bare Ge(100) p(2×2) surface with tilted dimers, surface Ge atom (bonded to 3 Ge, and to C of the adsorbate; 0.7 Å below the adsorbate-free surface's top heavy atom) beside reacted W(CO)6 (split into C5O5W (on Ge) and CO (on Ge)), coverage 0.78 per nm²
functional: r2SCAN ΔSCF on r2SCAN+rVV10 geometries
remark: its lab check passed, but had no case like this; a 3p hole stands in for the 3d one; other products may be lower
binding energy Eb of the germanium 3d5/2 level with respect to the vacuum level of the surface without adsorbates (calibrated to one measured line): 34.41 eV
Ge 3d5/2 BE shift from the substrate signal: 0.61 eV
Ge 3d5/2 XPS shift due to initial-state effects, measured from the substrate's own peak: 0.41 eV
final-state term of ΔEB(Ge 3d5/2) relative to the substrate peak: 0.20 eV

p(2×2) asymmetric-dimer phase of clean Si₀.₅Ge₀.₅(100), surface Ge atom (bonded to 3 Si, and to Pt of the adsorbate; 0.6 Å below the adsorbate-free surface's top heavy atom) beside reacted Pt(MeCp)Me3 (split into C8H13Pt (on Ge and Si) and CH3 (on Si)), coverage 0.82 per nm²
functional: r2SCAN ΔSCF on r2SCAN+rVV10 geometries
remark: its lab check passed, but had no case like this; one random arrangement of the alloy; a 3p hole stands in for the 3d one; other products may be lower
binding energy Eb of the germanium 3d5/2 level with respect to the vacuum level of the surface without adsorbates (calibrated to one measured line): 34.42 eV
Ge 3d5/2 BE shift from the substrate signal: 0.51 eV
Ge 3d5/2 XPS shift due to initial-state effects, measured from the substrate's own peak: 0.54 eV
final-state term of ΔEB(Ge 3d5/2) relative to the substrate peak: -0.03 eV